With PBEsol+DMFT, we obtain for trigonal TiReSTe3 (space group P3m1) a calculated band gap of 0.00 eV.
With HSE06, we obtain for tetragonal lead cadmium selenide Pb3CdSe4 (space group I4/mmm) a calculated band gap of 0.48 eV.
With M06-SX, we obtain for monoclinic InGa5Te3Se3 (space group Cm) ((001)-plane biaxial strain: +0.5%) a calculated band gap of 1.80 eV.
With HSE06, we obtain for tetragonal calcium gold copper arsenide Ca2AuCu4As3 (space group P-4m2) ((001) plane strained biaxially by +2.4%, remaining dimensions unchanged) a calculated band gap of 0.00 eV.
Calculations on tetragonal SrPdZnAsSb (space group P4/nmm) with HSE06 yield a calculated band gap of 0.00 eV.
With HISS, we obtain for cubic U-Al compound UAl2 (space group Fd-3m) (uniaxially strained by +3% along [001]) a calculated band gap of 0.00 eV. In the lab, unstrained UAl2 (Fd-3m) shows a band gap of 0 eV (a metal, no gap).
Calculations on Pt4Fe4Ga (space group I4/mmm) with HSEsol yield a calculated band gap of 0.00 eV.
With rMS-RPBEl, we obtain for BaRhSi (space group P213) a calculated band gap of 0.00 eV.
Calculations on triclinic Mg3ZnPb2S4Se2 (space group P1) ((001)-plane biaxial strain: +0.75%) with PBEsol yield a calculated band gap of 1.81 eV.
Calculations on tetragonal Ti-Co-Sn compound TiCo2Sn (space group P4/mmm) with mBEEF yield a calculated band gap of 0.00 eV.
Calculations on trigonal tungsten cobalt platinum silicide W2CoPt2Si4 (space group P3m1) with HSE06 yield a calculated band gap of 0.00 eV.
With HSE06+D3(BJ), we obtain for tetragonal S (space group I4/mmm) (external pressure of 3 GPa) a calculated band gap of 0.00 eV. Measurements on S (Fddd) at ambient pressure find a band gap of 2.5 eV.
Calculations on monoclinic Cu2CdSiS3Te (space group Cm) with B3LYP yield a calculated band gap of 2.08 eV.
Calculations on ReSnTeS2Se (space group Cm) with r2SCAN+D3(BJ)+SOC yield a calculated band gap of 0.00 eV.
With HSEsol, we obtain for Cr3NbHf2N6 (space group P3m1) (at 10 GPa) a calculated band gap of 0.00 eV.
With PBEsol, we obtain for triclinic yttrium scandium gallium nitride YSc2GaN4 (space group P1) (P1-ordered, unlike-pair fraction 50%) (remark: doubtful: it relaxed to a cell whose proportions differ from the given one's by over 8%) a calculated band gap of 0.61 eV.
With r2SCAN, we obtain for tetragonal Y-Pd-Al compound YPdAl5 (space group P4/mmm) a calculated band gap of 0.00 eV.
Calculations on orthorhombic barium platinum oxide BaPtO3 (space group Cmcm) with r2SCANh yield a calculated band gap of 2.04 eV.
Calculations on monoclinic ZrW2MoSe3S5 (space group Pm) with HSE06+D3(BJ) yield a calculated band gap of 0.00 eV.
Calculations on Bi2Si2O7 (space group C2/m) (-0.5% biaxial strain in the (001) plane) with LDA yield a calculated band gap of 2.31 eV.
Calculations on monoclinic Mg3Se2S (space group Pm) with HSE06 yield a calculated band gap of 3.83 eV.
Calculations on tetragonal Sc-Ir-Rh compound ScIrRh2 (space group P4/mmm) with HSEsol yield a calculated band gap of 0.00 eV.
Calculations on monoclinic YBiC3N6 (space group Cm) with HSE06 yield a calculated band gap of 2.75 eV.
Calculations on tetragonal copper aluminum sulfide CuAlS2 (space group P4_2/m) (same cell size and shape as CuAlSe2) with PBEsol yield a calculated band gap of 2.87 eV. In experiments on unstrained CuAlS2 (chalcopyrite, I-42d), the band gap is 3.49 eV (300 K, direct, electroreflectance).